Crystal  Symmetry  Functional  Hydrostatic bulk modulus [GPa]
MgGeTeO6  P4_2nm, No. 102  r2SCAN, under hydrostatic pressure  196
Cs2Te3  Cmc2_1, No. 36  r2SCAN+rVV10, under hydrostatic pressure  14